Compound; Symmetry; System; Functional; Remark; Substitution energy E_sub [eV]
LaPt4Ag; F-43m; substitutional Zn on the Ag site, 1 of 8 replaced; HSE06; doubtful: it includes the strain energy of another functional's geometry; -0.61
LiNbO3-type ZnGeO3; R3c; Rh substituting for Zn, 1 in 8; r²SCAN+D3(BJ); -; 3.95
diiridium trisulfide; Pbcn; substitutional Pt on the Ir site, 1 of 16 replaced; SevenNet-l3i5+D3(BJ) (machine-learned potential); -; 0.33
AgCuHgGeS4; I-4; substitutional Ni on the Cu site, 1 of 4 replaced; LDA; doubtful: it includes the strain energy of another functional's geometry; 0.44